DFT results

At the DFT-PBE level, Pt5Ni3Ge2Si6 (space group Pm) (uniaxial [100] strain of +2.4%) shows a maximum distance from Pt to its first-shell neighbors of 3.058 Å and an average lateral strain of -0.862 %. According to DFT-PBE, ordered Hf0.25Zr0.25Ti0.5O2 (space group I-4) (+0.5% biaxial strain parallel to (001)) has a cell parameter a of 5.009 Å, a lattice parameter c of 10.49 Å, a mass per unit volume of 6.226 g cm⁻³, a mean nearest-neighbour distance of 1.911 Å, a shortest Hf–X distance (X in the first shell) of 2.149 Å and a maximum distance from Hf to its first-shell neighbors of 2.265 Å. According to WC, aluminum nitride (space group Pa-3) (remark: doubtful: it includes the strain energy of another functional's geometry) has a heat of formation of -1.1 eV/atom. In the lab, AlN (hexagonal, P63mc) shows a formation enthalpy of -318 kJ/mol (298 K). According to PBE+D3(BJ), NbMoS2Se2 (space group P3m1) ((0001) biaxial strain, ε_∥ = +1.6%, ε_⊥ = 0) has a mean nearest-neighbour distance of 2.487 Å, a shortest Se–X distance (X in the first shell) of 2.551 Å and a maximum distance from Se to its first-shell neighbors of 2.596 Å. According to DFT-PBE, Ba2RuTaO6 (space group P4/mmm) ((001) biaxial strain, ε_∥ = +3%, ε_⊥ = 0) has a mean nearest-neighbour distance of 2.206 Å, a shortest Ru–X distance (X in the first shell) of 2.104 Å and a maximum distance from Ru to its first-shell neighbors of 2.109 Å. At the DFT-r2SCAN level, Pb2Si (space group Imm2) shows a heat of formation of 0.3 eV/atom. At the DFT-PBE level, ZrTi2Mo2N5 (space group C2/m) (-1% biaxial strain parallel to (001)) shows an average DOS within approximately ±0.2 eV of the Fermi level of 0.456 states/eV per atom, a ΔE vs. the undeformed cell of 3.964 meV/atom and an average of the two in-plane principal stresses (tension taken as positive) of -6.005 GPa. At the rigid-ion Morse (force field) level, body-centered tetragonal zinc oxide shows an E − E_WZ of 23.69 meV/atom.